Computed values

orthorhombic CrVO4 (Cmcm), temperature: 300, grain: 50, mass of: Cr, mass: 300.0; Boltzmann equation in the hybrid HSE06, with Cr's mass set to 300; mean width of the phonons, as a share of their frequency, at 300 K by the Boltzmann equation in HSE06, with one element's mass changed: 1.05 %; share of the lattice thermal conductivity that is tunnelling between modes at 300 K by the Boltzmann equation in HSE06, with one element's mass changed: 0.58 %; share of the heat-carrying phonons' scattering that is by four-phonon collisions at 300 K by the Boltzmann equation in HSE06, with one element's mass changed: 3.0 %; free path beyond which half of the heat is carried at 300 K by the Boltzmann equation in HSE06, with one element's mass changed: 274.7 nm
trigonal BaSrFe<sub>4</sub>O<sub>8</sub> (P-31m, no. 162), temperature: 300, mass of: Ba, mass: 24.0; Boltzmann equation in the hybrid HSE06, with Ba's mass set to 24; mean width of the phonons, as a share of their frequency, at 300 K by the Boltzmann equation in HSE06, with one element's mass changed: 5.85 %; share of the lattice thermal conductivity that is tunnelling between modes at 300 K by the Boltzmann equation in HSE06, with one element's mass changed: 23.99 %; share of the heat-carrying phonons' scattering that is by four-phonon collisions at 300 K by the Boltzmann equation in HSE06, with one element's mass changed: 23.1 %; free path beyond which half of the heat is carried at 300 K by the Boltzmann equation in HSE06, with one element's mass changed: 6.7 nm
orthorhombic Li<sub>2</sub>MnGeO<sub>4</sub> (Pmn2<sub>1</sub>, no. 31), temperature: 300, mass of: Li, mass: 23.0; Boltzmann equation in the hybrid HSE06, with Li's mass set to 23; mean width of the phonons, as a share of their frequency, at 300 K by the Boltzmann equation in HSE06, with one element's mass changed: 1.62 %; share of the lattice thermal conductivity that is tunnelling between modes at 300 K by the Boltzmann equation in HSE06, with one element's mass changed: 3.35 %; share of the heat-carrying phonons' scattering that is by four-phonon collisions at 300 K by the Boltzmann equation in HSE06, with one element's mass changed: 5.0 %; free path beyond which half of the heat is carried at 300 K by the Boltzmann equation in HSE06, with one element's mass changed: 47.9 nm
tetragonal Sc<sub>2</sub>SiS (I4<sub>1</sub>/amd, no. 141), temperature: 300, mass of: S, mass: 80.0; Boltzmann equation in the hybrid HSE06, with S's mass set to 80; mean width of the phonons, as a share of their frequency, at 300 K by the Boltzmann equation in HSE06, with one element's mass changed: 0.53 %; share of the lattice thermal conductivity that is tunnelling between modes at 300 K by the Boltzmann equation in HSE06, with one element's mass changed: 2.17 %; share of the heat-carrying phonons' scattering that is by four-phonon collisions at 300 K by the Boltzmann equation in HSE06, with one element's mass changed: 14.4 %; free path beyond which half of the heat is carried at 300 K by the Boltzmann equation in HSE06, with one element's mass changed: 35.1 nm
hexagonal Hf<sub>2</sub>InN (P6<sub>3</sub>/mmc, no. 194), temperature: 300, mass of: N, mass: 56.0; Boltzmann equation in the hybrid HSE06, with N's mass set to 56; mean width of the phonons, as a share of their frequency, at 300 K by the Boltzmann equation in HSE06, with one element's mass changed: 0.46 %; share of the lattice thermal conductivity that is tunnelling between modes at 300 K by the Boltzmann equation in HSE06, with one element's mass changed: 0.59 %; share of the heat-carrying phonons' scattering that is by four-phonon collisions at 300 K by the Boltzmann equation in HSE06, with one element's mass changed: 8.6 %; free path beyond which half of the heat is carried at 300 K by the Boltzmann equation in HSE06, with one element's mass changed: 33.1 nm
orthorhombic CsNiFeF<sub>6</sub> (Imma, no. 74), temperature: 300, mass of: Cs, mass: 12.0; Boltzmann equation in the hybrid HSE06, with Cs's mass set to 12; mean width of the phonons, as a share of their frequency, at 300 K by the Boltzmann equation in HSE06, with one element's mass changed: 5.50 %; share of the lattice thermal conductivity that is tunnelling between modes at 300 K by the Boltzmann equation in HSE06, with one element's mass changed: 30.40 %; share of the heat-carrying phonons' scattering that is by four-phonon collisions at 300 K by the Boltzmann equation in HSE06, with one element's mass changed: 20.9 %; free path beyond which half of the heat is carried at 300 K by the Boltzmann equation in HSE06, with one element's mass changed: 5.2 nm
orthorhombic VO (vanadium(II) oxide) (Pmmn, no. 59), temperature: 300, mass of: O, mass: 50.9; Boltzmann equation in the hybrid HSE06, with O's mass set to 50.9; mean width of the phonons, as a share of their frequency, at 300 K by the Boltzmann equation in HSE06, with one element's mass changed: 0.39 %; share of the lattice thermal conductivity that is tunnelling between modes at 300 K by the Boltzmann equation in HSE06, with one element's mass changed: 0.29 %; share of the heat-carrying phonons' scattering that is by four-phonon collisions at 300 K by the Boltzmann equation in HSE06, with one element's mass changed: 14.7 %; free path beyond which half of the heat is carried at 300 K by the Boltzmann equation in HSE06, with one element's mass changed: 36.1 nm
cubic Lu<sub>3</sub>Os<sub>3</sub>Ga<sub>8</sub>Sb (Pm-3m, no. 221), temperature: 300, mass of: Lu, mass: 45.0; Boltzmann equation in the hybrid HSE06, with Lu's mass set to 45; mean width of the phonons, as a share of their frequency, at 300 K by the Boltzmann equation in HSE06, with one element's mass changed: 1.95 %; share of the lattice thermal conductivity that is tunnelling between modes at 300 K by the Boltzmann equation in HSE06, with one element's mass changed: 8.98 %; share of the heat-carrying phonons' scattering that is by four-phonon collisions at 300 K by the Boltzmann equation in HSE06, with one element's mass changed: 5.1 %; free path beyond which half of the heat is carried at 300 K by the Boltzmann equation in HSE06, with one element's mass changed: 26.9 nm
orthorhombic RbIn<sub>3</sub>O<sub>5</sub> (Pnma, no. 62), temperature: 300, mass of: Rb, mass: 7.0; Boltzmann equation in the hybrid HSE06, with Rb's mass set to 7; mean width of the phonons, as a share of their frequency, at 300 K by the Boltzmann equation in HSE06, with one element's mass changed: 3.72 %; share of the lattice thermal conductivity that is tunnelling between modes at 300 K by the Boltzmann equation in HSE06, with one element's mass changed: 19.89 %; share of the heat-carrying phonons' scattering that is by four-phonon collisions at 300 K by the Boltzmann equation in HSE06, with one element's mass changed: 16.0 %; free path beyond which half of the heat is carried at 300 K by the Boltzmann equation in HSE06, with one element's mass changed: 5.5 nm
tetragonal PtVO<sub>4</sub> (I4<sub>1</sub>md, no. 109), temperature: 300, mass of: Pt, mass: 51.0; Boltzmann equation in the hybrid HSE06, with Pt's mass set to 51; mean width of the phonons, as a share of their frequency, at 300 K by the Boltzmann equation in HSE06, with one element's mass changed: 1.29 %; share of the lattice thermal conductivity that is tunnelling between modes at 300 K by the Boltzmann equation in HSE06, with one element's mass changed: 2.82 %; share of the heat-carrying phonons' scattering that is by four-phonon collisions at 300 K by the Boltzmann equation in HSE06, with one element's mass changed: 6.2 %; free path beyond which half of the heat is carried at 300 K by the Boltzmann equation in HSE06, with one element's mass changed: 75.9 nm
rhombohedral Y<sub>2</sub>NS (R-3m, no. 166), temperature: 300, mass of: S, mass: 89.0; Boltzmann equation in the hybrid HSE06, with S's mass set to 89; mean width of the phonons, as a share of their frequency, at 300 K by the Boltzmann equation in HSE06, with one element's mass changed: 0.90 %; share of the lattice thermal conductivity that is tunnelling between modes at 300 K by the Boltzmann equation in HSE06, with one element's mass changed: 0.65 %; share of the heat-carrying phonons' scattering that is by four-phonon collisions at 300 K by the Boltzmann equation in HSE06, with one element's mass changed: 8.5 %; free path beyond which half of the heat is carried at 300 K by the Boltzmann equation in HSE06, with one element's mass changed: 39.4 nm
orthorhombic MgCrVO<sub>4</sub> (Imma, no. 74), temperature: 300, grain: 50, mass of: O, mass: 64.0; Boltzmann equation in the hybrid HSE06, with O's mass set to 64; mean width of the phonons, as a share of their frequency, at 300 K by the Boltzmann equation in HSE06, with one element's mass changed: 0.97 %; share of the lattice thermal conductivity that is tunnelling between modes at 300 K by the Boltzmann equation in HSE06, with one element's mass changed: 2.32 %; share of the heat-carrying phonons' scattering that is by four-phonon collisions at 300 K by the Boltzmann equation in HSE06, with one element's mass changed: 2.9 %; free path beyond which half of the heat is carried at 300 K by the Boltzmann equation in HSE06, with one element's mass changed: 74.9 nm
orthorhombic CdTi<sub>2</sub>O<sub>5</sub> (Cmcm, no. 63), temperature: 300, mass of: Cd, mass: 24.3; Boltzmann equation in the hybrid HSE06, with Cd's mass set to 24.3; mean width of the phonons, as a share of their frequency, at 300 K by the Boltzmann equation in HSE06, with one element's mass changed: 8.80 %